Computed values

Compound & Symmetry & Case & Theory & Result \\
\hline
HfZrSi$_2$ & P2$_1$/m & (010) surface, 3.8 Å film & PET-OMat-S (machine-learned potential) & γ$_{surf}$ 1.87 J/m2 \\
ScInN$_2$ & R$\bar{3}$m & (11$\bar{2}$0) surface, 9.8 Å film & GGA-PBE & calculated minimum vertical band gap 0.492 eV \\
Ge$_2$SiC & R3m & (11$\bar{2}$0) surface, 8.8 Å film & GGA-PBEsol & density of states N(E) averaged over approximately E$_F$ ± 0.2 eV 0.301 states/eV per atom \\
zirconium ditelluride & P$\bar{3}$m1 & sheet, 3 layers & DFT-LDA & density of states N(E) averaged over approximately E$_F$ ± 0.2 eV 0.330 states/eV per atom \\